Simulation summary

Crystal & Space group & Theory & Cell volume per atom [Å³/atom] \\
\hline
HfZrTi2O8 & I-4 & MACE-MPA-0+D3(BJ) (machine-learned potential) & 11 \\